SiO2 on Si0.75Ge0.25(110) strained to Si, Si dangling bond (backed by three Si, a centre of the Pb family) near the interface, 0.9 Å into the Si0.75Ge0.25 from interface 1, total charge -1, reaction: Si-H + H in a bond of the channel → bare Si + H2; HSE06 hybrid DFT (remark: one path at one site in one model; the bonds that change differ from those named; this method missed its lab check); forward activation energy 0.76 eV; E_a,rev 0.91 eV; reaction energy (negative = exothermic) -0.15 eV
O vacancy in the near-interface region of the SiO2/4H-SiC stack with polar interfaces, model 3, 0.6 Å into the amorphous SiO2 from interface 2, the C face, (000-1), of 4H-SiC against SiO2, total charge 0, reaction: Si-C + H2 → Si-H + H-C; HISS (remark: one path at one site in one model; may include a change elsewhere in the stack; not checked against measurements); forward activation energy 2.94 eV; E_a,rev 2.61 eV; reaction energy (negative = exothermic) 0.33 eV